{"formula": "ferroelectric LiNbO₃", "sg": "R3c, no. 161", "case": "P = 4 GPa", "xc": "PET-OMAD-S (machine-learned potential)", "B_0 [GPa]": 128, "expt.": "LiNbO3 (R3c) at ambient pressure: bulk modulus 112 GPa"}
{"formula": "Al₂CuPt", "sg": "P6̄m2, no. 187", "xc": "PBEsol", "B_0 [GPa]": 147}
{"formula": "GeIrRuV", "sg": "P4mm, no. 99", "xc": "PBEsol", "B_0 [GPa]": 260}
{"formula": "Nb3Ru2Al", "sg": "P4/mmm", "xc": "PBEsol", "B_0 [GPa]": 192}
{"formula": "AlN₂Y", "sg": "P3m1, no. 156", "case": "+1.5% equibiaxial strain in (0001)", "xc": "PBEsol", "B_0 [GPa]": 132}
{"formula": "B1 CTa", "case": "P = 2.5 GPa", "xc": "PBEsol", "B_0 [GPa]": 357, "expt.": "CTa (Fm-3m) at ambient pressure: bulk modulus 330 GPa"}
{"formula": "NbPt₂", "sg": "Immm, no. 71", "xc": "PET-OMAD-S (machine-learned potential)", "B_0 [GPa]": 238}
{"formula": "Hg₄S₃Se", "sg": "P4̄3m, no. 215", "xc": "PBEsol", "B_0 [GPa]": 58}
{"formula": "TiNbCAs", "sg": "P4/mmm", "xc": "MACE-MPA-0 (machine-learned potential)", "B_0 [GPa]": 196}
{"formula": "D022 Al₃V", "sg": "I4/mmm, no. 139", "xc": "PBEsol", "B_0 [GPa]": 128}
{"formula": "CaAl2C2", "sg": "P-3m1", "xc": "SevenNet-l3i5 (machine-learned potential)", "B_0 [GPa]": 119}
{"formula": "calcite LuBO3", "sg": "R-3c", "xc": "PET-OMAD-S (machine-learned potential)", "B_0 [GPa]": 110}
{"formula": "B1 SeSr", "case": "-1.6% uniaxial strain parallel to [110]", "xc": "PBEsol", "B_0 [GPa]": 47, "expt.": "unstrained SeSr (Fm-3m): bulk modulus 45 GPa"}
{"formula": "CdHgS₂", "sg": "P3m1, no. 156", "xc": "PBEsol", "B_0 [GPa]": 61}
{"formula": "As₂Pd₂Sr", "sg": "I4/mmm, no. 139", "xc": "PBEsol", "B_0 [GPa]": 92}
{"formula": "In₃NP₂", "sg": "I4̄m2, no. 119", "xc": "PBEsol", "B_0 [GPa]": 82}
{"formula": "Hf₂N₄TiZr", "sg": "I4̄m2, no. 119", "xc": "PET-MAD-S 1.6 (machine-learned potential)", "B_0 [GPa]": 225}
{"formula": "bromellite (BeO)", "xc": "PBEsol", "B_0 [GPa]": 219, "expt.": "bulk modulus 220.1 GPa (wurtzite)"}
{"formula": "TaW₂", "sg": "Fmmm, no. 69", "xc": "PET-OMAD-S (machine-learned potential)", "B_0 [GPa]": 253}
{"formula": "Au", "sg": "Fm3̄m, no. 225", "case": "P = 6 GPa", "xc": "PBEsol", "B_0 [GPa]": 209, "expt.": "Au (fcc, Fm-3m) at ambient pressure: bulk modulus 167 GPa (298 K)"}
{"formula": "AlSb", "sg": "F4̄3m, no. 216", "case": "-1.5% equibiaxial strain in (110)", "xc": "PBEsol", "B_0 [GPa]": 58, "expt.": "unstrained AlSb (zincblende, F-43m): bulk modulus 58.2 GPa"}
{"formula": "CaCuSe₂", "sg": "P4/mmm, no. 123", "xc": "LDA", "B_0 [GPa]": 60}
{"formula": "Ba₂InO₆V", "sg": "Fm3̄m, no. 225", "xc": "SevenNet-l3i5 (machine-learned potential)", "B_0 [GPa]": 137}
{"formula": "N₄Nb₂TaZr", "sg": "P6̄m2, no. 187", "xc": "PET-OMAD-S (machine-learned potential)", "B_0 [GPa]": 281}